Calculated properties

r²SCAN+U run on rhombohedral CaCrTi(PO₄)₃ in R3c finished: rms displacement at 298 K (P, c) = 0.068 Å, rms displacement at 298 K (P, perpendicular to c) = 0.061 Å, rms displacement at 298 K (O, c) = 0.098 Å, rms displacement at 298 K (O, perpendicular to c) = 0.105 Å
r²SCAN+rVV10 run on Pt2VS6 in P-1 finished: rms displacement at 298 K (S, a) = 0.112 Å, rms displacement at 298 K (S, b) = 0.090 Å, rms displacement at 298 K (S, c) = 0.089 Å
DFT-r2SCAN run on tetragonal HfFe₄Al₈ in I4/mmm finished: rms displacement at 298 K (Hf, c) = 0.067 Å, rms displacement at 298 K (Hf, perpendicular to c) = 0.076 Å, rms displacement at 298 K (Fe, c) = 0.060 Å, rms displacement at 298 K (Fe, perpendicular to c) = 0.062 Å, rms displacement at 298 K (Al, c) = 0.075 Å, rms displacement at 298 K (Al, perpendicular to c) = 0.071 Å
DFT-r2SCAN run on Sr4GeN4 in P21/c finished: rms displacement at 298 K (N, a) = 0.100 Å, rms displacement at 298 K (N, b) = 0.092 Å, rms displacement at 298 K (N, c) = 0.104 Å
DFT-r2SCAN run on trigonal BaRhSbO₆ in P312 finished: rms displacement at 298 K (Ba, c) = 0.082 Å, rms displacement at 298 K (Ba, perpendicular to c) = 0.107 Å, rms displacement at 298 K (Rh, c) = 0.082 Å, rms displacement at 298 K (Rh, perpendicular to c) = 0.069 Å, rms displacement at 298 K (Sb, c) = 0.088 Å, rms displacement at 298 K (Sb, perpendicular to c) = 0.069 Å
DFT-r2SCAN run on GaAlO3 in Pna21 finished: rms displacement at 298 K (O, a) = 0.067 Å, rms displacement at 298 K (O, b) = 0.069 Å, rms displacement at 298 K (O, c) = 0.071 Å
DFT-r2SCAN run on hexagonal Y₃AlTiS₇ in P6₃ finished: rms displacement at 298 K (Y, c) = 0.088 Å, rms displacement at 298 K (Y, perpendicular to c) = 0.096 Å, rms displacement at 298 K (Al, c) = 0.076 Å, rms displacement at 298 K (Al, perpendicular to c) = 0.093 Å, rms displacement at 298 K (Ti, c) = 0.071 Å, rms displacement at 298 K (Ti, perpendicular to c) = 0.087 Å
r²SCAN+rVV10 run on trigonal In₂VTe₄ in P-3m1 finished: rms displacement at 298 K (In, c) = 0.119 Å, rms displacement at 298 K (In, perpendicular to c) = 0.134 Å, rms displacement at 298 K (V, c) = 0.111 Å, rms displacement at 298 K (V, perpendicular to c) = 0.108 Å, rms displacement at 298 K (Te, c) = 0.121 Å, rms displacement at 298 K (Te, perpendicular to c) = 0.118 Å
r²SCAN+rVV10 run on Tl2GeO3 in Cmc21 finished: rms displacement at 298 K (O, a) = 0.141 Å, rms displacement at 298 K (O, b) = 0.141 Å, rms displacement at 298 K (O, c) = 0.119 Å
DFT-r2SCAN run on Ba7Sn(BO3)6 in R-3 finished: rms displacement at 298 K (Ba, c) = 0.097 Å, rms displacement at 298 K (Ba, perpendicular to c) = 0.100 Å, rms displacement at 298 K (Sn, c) = 0.068 Å, rms displacement at 298 K (Sn, perpendicular to c) = 0.074 Å, rms displacement at 298 K (B, c) = 0.085 Å, rms displacement at 298 K (B, perpendicular to c) = 0.090 Å
DFT-r2SCAN run on rhombohedral Mn₃GaVSe₈ in R3m finished: rms displacement at 298 K (Se, c) = 0.110 Å, rms displacement at 298 K (Se, perpendicular to c) = 0.113 Å
r²SCAN+rVV10 run on monoclinic Ba₁₂FeSi₃S₂₀ in Pm finished: rms displacement at 298 K (Ba, a) = 0.112 Å, rms displacement at 298 K (Ba, b) = 0.100 Å, rms displacement at 298 K (Ba, c) = 0.106 Å, rms displacement at 298 K (Fe, a) = 0.094 Å, rms displacement at 298 K (Fe, b) = 0.086 Å, rms displacement at 298 K (Fe, c) = 0.100 Å
DFT-r2SCAN run on orthorhombic TaCo₂B₄ in Immm finished: rms displacement at 298 K (B, a) = 0.058 Å, rms displacement at 298 K (B, b) = 0.064 Å, rms displacement at 298 K (B, c) = 0.059 Å
r²SCAN+U run on rhombohedral La₂CoMnO₆ finished: rms displacement at 298 K (O, c) = 0.102 Å, rms displacement at 298 K (O, perpendicular to c) = 0.089 Å
r²SCAN+rVV10 run on monoclinic PdSe₂ in P2₁/c finished: rms displacement at 298 K (Pd, a) = 0.151 Å, rms displacement at 298 K (Pd, b) = 0.083 Å, rms displacement at 298 K (Pd, c) = 0.082 Å, rms displacement at 298 K (Se, a) = 0.134 Å, rms displacement at 298 K (Se, b) = 0.095 Å, rms displacement at 298 K (Se, c) = 0.090 Å
r²SCAN+U run on CoIn2GeO6 in R3 finished: rms displacement at 298 K (O, c) = 0.078 Å, rms displacement at 298 K (O, perpendicular to c) = 0.070 Å
DFT-r2SCAN run on monoclinic MgV₂O₆ in C2/m finished: rms displacement at 298 K (O, a) = 0.120 Å, rms displacement at 298 K (O, b) = 0.100 Å, rms displacement at 298 K (O, c) = 0.098 Å
DFT-r2SCAN run on orthorhombic MgScInS₄ in Imma finished: rms displacement at 298 K (In, a) = 0.095 Å, rms displacement at 298 K (In, b) = 0.091 Å, rms displacement at 298 K (In, c) = 0.093 Å, rms displacement at 298 K (S, a) = 0.095 Å, rms displacement at 298 K (S, b) = 0.093 Å, rms displacement at 298 K (S, c) = 0.095 Å
r²SCAN+rVV10 run on orthorhombic BaGdCuTe₃ in Cmcm finished: rms displacement at 298 K (Ba, a) = 0.096 Å, rms displacement at 298 K (Ba, b) = 0.120 Å, rms displacement at 298 K (Ba, c) = 0.146 Å, rms displacement at 298 K (Gd, a) = 0.098 Å, rms displacement at 298 K (Gd, b) = 0.110 Å, rms displacement at 298 K (Gd, c) = 0.101 Å
DFT-r2SCAN run on K2Cu(SO4)Cl2 in Pnma finished: rms displacement at 298 K (S, a) = 0.118 Å, rms displacement at 298 K (S, b) = 0.132 Å, rms displacement at 298 K (S, c) = 0.124 Å, rms displacement at 298 K (Cl, a) = 0.142 Å, rms displacement at 298 K (Cl, b) = 0.176 Å, rms displacement at 298 K (Cl, c) = 0.141 Å
DFT-r2SCAN run on perovskite-type CuTa₂O₆ in Pmmm finished: rms displacement at 298 K (Cu, a) = 0.068 Å, rms displacement at 298 K (Cu, b) = 0.067 Å, rms displacement at 298 K (Cu, c) = 0.073 Å, rms displacement at 298 K (Ta, a) = 0.064 Å, rms displacement at 298 K (Ta, b) = 0.063 Å, rms displacement at 298 K (Ta, c) = 0.065 Å
DFT-r2SCAN run on tetragonal ZnAl₂GeN₄ in I-42m finished: rms displacement at 298 K (N, c) = 0.062 Å, rms displacement at 298 K (N, perpendicular to c) = 0.060 Å
DFT-r2SCAN run on Si2ON2 in Cmc21 finished: rms displacement at 298 K (N, a) = 0.078 Å, rms displacement at 298 K (N, b) = 0.059 Å, rms displacement at 298 K (N, c) = 0.056 Å
DFT-r2SCAN run on tetragonal AgCu₂SbSe₄ in I-42m finished: rms displacement at 298 K (Ag, c) = 0.163 Å, rms displacement at 298 K (Ag, perpendicular to c) = 0.180 Å, rms displacement at 298 K (Cu, c) = 0.160 Å, rms displacement at 298 K (Cu, perpendicular to c) = 0.153 Å, rms displacement at 298 K (Sb, c) = 0.106 Å, rms displacement at 298 K (Sb, perpendicular to c) = 0.109 Å
r²SCAN+U run on CuMn2CrO6 in P1 finished: rms displacement at 298 K (Cu, a) = 0.067 Å, rms displacement at 298 K (Cu, b) = 0.068 Å, rms displacement at 298 K (Cu, c) = 0.066 Å, rms displacement at 298 K (Mn, a) = 0.057 Å, rms displacement at 298 K (Mn, b) = 0.059 Å, rms displacement at 298 K (Mn, c) = 0.057 Å
DFT-r2SCAN run on orthorhombic TiPtSi in Pnma finished: rms displacement at 298 K (Ti, a) = 0.062 Å, rms displacement at 298 K (Ti, b) = 0.072 Å, rms displacement at 298 K (Ti, c) = 0.064 Å, rms displacement at 298 K (Pt, a) = 0.060 Å, rms displacement at 298 K (Pt, b) = 0.060 Å, rms displacement at 298 K (Pt, c) = 0.061 Å
DFT-r2SCAN run on tetragonal MgGa₂SiAs₄ in I-42m finished: rms displacement at 298 K (Mg, c) = 0.114 Å, rms displacement at 298 K (Mg, perpendicular to c) = 0.106 Å, rms displacement at 298 K (Ga, c) = 0.098 Å, rms displacement at 298 K (Ga, perpendicular to c) = 0.095 Å, rms displacement at 298 K (Si, c) = 0.083 Å, rms displacement at 298 K (Si, perpendicular to c) = 0.088 Å
DFT-r2SCAN run on monoclinic MgGa₄O₇ in C2/c finished: rms displacement at 298 K (Mg, a) = 0.085 Å, rms displacement at 298 K (Mg, b) = 0.075 Å, rms displacement at 298 K (Mg, c) = 0.076 Å, rms displacement at 298 K (Ga, a) = 0.077 Å, rms displacement at 298 K (Ga, b) = 0.074 Å, rms displacement at 298 K (Ga, c) = 0.074 Å
DFT-r2SCAN run on orthorhombic SrAl₄O₇ in Pmn2₁ finished: rms displacement at 298 K (Sr, a) = 0.124 Å, rms displacement at 298 K (Sr, b) = 0.143 Å, rms displacement at 298 K (Sr, c) = 0.123 Å, rms displacement at 298 K (Al, a) = 0.075 Å, rms displacement at 298 K (Al, b) = 0.082 Å, rms displacement at 298 K (Al, c) = 0.076 Å
DFT-r2SCAN run on BeAlSiO4(OH) in P21/c finished: rms displacement at 298 K (O, a) = 0.069 Å, rms displacement at 298 K (O, b) = 0.068 Å, rms displacement at 298 K (O, c) = 0.067 Å
r²SCAN+rVV10 run on monoclinic Sr₅SnTe₆ in C2/m finished: rms displacement at 298 K (Te, a) = 0.109 Å, rms displacement at 298 K (Te, b) = 0.109 Å, rms displacement at 298 K (Te, c) = 0.109 Å
r²SCAN+U run on monoclinic Ba₃CrZr₂O₉ in C2/m finished: rms displacement at 298 K (Zr, a) = 0.055 Å, rms displacement at 298 K (Zr, b) = 0.056 Å, rms displacement at 298 K (Zr, c) = 0.055 Å, rms displacement at 298 K (O, a) = 0.081 Å, rms displacement at 298 K (O, b) = 0.083 Å, rms displacement at 298 K (O, c) = 0.082 Å